Calculated properties

Task: estimate the DFT (r2SCAN) result for Zr3CrN6 (Cmc21).
Answer: crystallographic density Dx 5.70 g/cm3, energy relative to competing phases 86 meV/atom and atomization energy per atom 6.28 eV/atom